Compound	Space group	Case	Theory	Remark	Result
LuCuAs2	P4/nmm	(100) surface, 5.7 Å film	r2SCAN+SOC	doubtful: it includes the strain energy of another functional's geometry	E$_{surf}$ 1.3 J m⁻²
Cu$_{3}$Pd$_{4}$Pt	Pmma, #51	neutral palladium vacancy (site 2 of 2), 32-atom cell, from the pure elements	r2SCAN+SOC	doubtful: it includes the strain energy of another functional's geometry	energy of formation 1.4 eV
Sc3HfC2S2	P3m1	Te substituting for S (next to 3 Hf and 3 Sc), 1 in 8	OFR2	doubtful: it includes the strain energy of another functional's geometry	energy of substitution 2.8 eV
SnPtCa	P31m, #157	neutral carbon interstitial, 27-atom cell, from the pure elements	GAM	doubtful: it includes the strain energy of another functional's geometry	energy of formation 3.3 eV
ZnTe	F-43m	Na substituting for Zn, 1 in 16	DFT-PBEsol	-	energy of substitution 0.5 eV
ZnCdMgSe$_{3}$	Cm, #8	neutral selenium vacancy (next to 2 Cd, 1 Mg and 1 Zn), 36-atom cell, from the pure elements	DFT (LDA)	doubtful: it includes the strain energy of another functional's geometry	energy of formation 3.0 eV
CoPtFe$_{5}$Mn	Amm2, #38	-	DFT-PBEsol	-	net spin moment 2.2 μB/atom
HfTiInAl	P4mm	neutral Ti-on-Hf antisite, 32-atom cell, from the pure elements	DFT-PBEsol	-	energy of formation 0.0 eV
Cu$_{2}$Ag$_{5}$	R$\bar{3}$m, #166	-	DFT-r2SCAN	-	atomic volume 16 Å^3/atom
CoLaBC(001) surface	P4/nmm, #129	7.7 Å film	DFT-r2SCAN	doubtful: it includes the strain energy of another functional's geometry	E$_{surf}$ 0.8 J m⁻²
ordered CaAuP$_{0.5}$Sb$_{0.5}$	P3m1, #156	sulfur replacing antimony, 1 in 9	DFT-r2SCAN	-	lattice parameter a 4.463 Å; lattice parameter c 8.019 Å; ⟨d⟩ from the doped site to its 3 NNs 2.480 Å; lattice volume change on a per-atom basis -0.933 %
InPd$_{3}$La$_{2}$Si$_{4}$	P$\bar{4}$m2, #115	copper replacing palladium (5-fold site), 1 in 12	DFT-r2SCAN	-	DOS within ~0.4 eV of E$_{F}$ 0.314 states/eV per atom